We ran LDA on the neutral point defect V_Rh (next to 2 Ni and 10 Rh) in cubic Rh7Ni (space group No. 225) (32-atom cell) (remark: doubtful: the smearing may have much effect on the result) and found that its total spin magnetic moment of the cell is 0.001 μ_B and its maximum local spin moment is 0.003 μ_B.
When the point defect Br_Te (next to 3 Sc) in trigonal Sc2GeSb2Te7 (space group No. 164) (1 in 21) is calculated with MGGAC (remark: doubtful), the total spin magnetic moment of the cell is 1 μ_B and the maximum local spin moment is 0.204 μ_B.
We ran r2SCAN on Lu substituting for Ta in Ba2LaTaO6 (space group R-3) (1 in 4) (remark: doubtful: the moment doesn't fit the electron count, so bands are partly filled on this k-mesh) and found that its total spin magnetic moment of the cell is 1.002 μ_B and its maximum local spin moment is 0.183 μ_B.
When a neutral Pb interstitial in PbPoMnO6 (space group P312) (27-atom cell) is calculated with PBEsol+U, the total spin magnetic moment of the cell is 7.067 μ_B and the maximum local spin moment is 2.965 μ_B.